With r2SCAN, we obtain for the neutral V<sub>Br</sub> defect (next to 1 Br) in AuBr<sub>7</sub>Cs<sub>2</sub> (space group I4/mmm) (30-atom supercell) a total spin magnetic moment of the cell of 1 μ_B and a largest atomic spin magnetic moment of 0.330 μ_B.

Calculations on the B<sub>Se</sub> defect in β-gallium selenide (space group P6<sub>3</sub>/mmc) (1 of 16 replaced) with r²SCAN+D3(BJ) (remark: doubtful: the moment doesn't fit the electron count, so bands are partly filled on this k-mesh) yield a total spin magnetic moment of the cell of 0.829 μ_B and a largest atomic spin magnetic moment of 0.075 μ_B.

Calculations on the neutral V<sub>Sr</sub> defect in GeO<sub>5</sub>SrZr (space group C2/c) (32-atom supercell) with r²SCAN+D3(BJ) yield a total spin magnetic moment of the cell of 2 μ_B and a largest atomic spin magnetic moment of 0.539 μ_B.

Calculations on the Se<sub>Br</sub> defect in Br<sub>4</sub>I<sub>2</sub>Rb<sub>2</sub>Te (space group I4/m) (1 of 20 replaced) with r²SCAN+rVV10 yield a total spin magnetic moment of the cell of 1 μ_B and a largest atomic spin magnetic moment of 0.549 μ_B.

Calculations on the neutral V<sub>Li</sub> defect (next to 3 Sb) in AsLi<sub>6</sub>Sb (space group P-6m2) (24-atom supercell) with Hartree-Fock (remark: doubtful) yield a total spin magnetic moment of the cell of 0.000 μ_B and a largest atomic spin magnetic moment of 0.000 μ_B.

With optPBE-vdW, we obtain for the Bi<sub>Sn</sub> defect (site 1 of 2) in Ba<sub>4</sub>O<sub>10</sub>Sn<sub>3</sub> (space group I4/mmm) (1 of 6 replaced) (remark: doubtful) a total spin magnetic moment of the cell of 0.370 μ_B and a largest atomic spin magnetic moment of 0.076 μ_B.

With AM05, we obtain for the Pb<sub>Li</sub> defect in half-Heusler lithium magnesium nitride (1 of 16 replaced) (remark: doubtful: the moment doesn't fit the electron count, so bands are partly filled on this k-mesh) a total spin magnetic moment of the cell of 0.774 μ_B and a largest atomic spin magnetic moment of 0.102 μ_B.

Calculations on the neutral V<sub>Ga</sub> defect (site 2 of 8) in As<sub>7</sub>Ga<sub>8</sub>Sb (space group Pm) (32-atom supercell) with PBEsol (remark: doubtful) yield a total spin magnetic moment of the cell of 0.154 μ_B and a largest atomic spin magnetic moment of 0.023 μ_B.

Calculations on the Cl<sub>O</sub> defect (site 1 of 2) in ferroelectric cesium dihydrogen arsenate (1 of 16 replaced) with r2SCAN yield a total spin magnetic moment of the cell of 1 μ_B and a largest atomic spin magnetic moment of 0.177 μ_B.

With r²SCAN+D3(BJ), we obtain for the Ge<sub>Bi</sub> defect (14-fold site) in Bi<sub>4</sub>F<sub>2</sub>OSr<sub>8</sub> (space group I4/mmm) (1 of 8 replaced) (remark: doubtful: the moment doesn't fit the electron count, so bands are partly filled on this k-mesh) a total spin magnetic moment of the cell of 0.550 μ_B and a largest atomic spin magnetic moment of 0.196 μ_B.

With PBEsol, we obtain for the Ti<sub>Y</sub> defect (site 2 of 2) in Gd<sub>3</sub>O<sub>6</sub>Y (space group R-3) (1 of 4 replaced) a total spin magnetic moment of the cell of 83 μ_B and a largest atomic spin magnetic moment of 6.823 μ_B.

Calculations on the neutral V<sub>Se</sub> defect (next to 6 Sr) in Bi<sub>2</sub>Se<sub>6</sub>Sr<sub>3</sub> (space group R-3m) (33-atom supercell) with r²SCAN+D4 (remark: doubtful) yield a total spin magnetic moment of the cell of 0.249 μ_B and a largest atomic spin magnetic moment of 0.011 μ_B.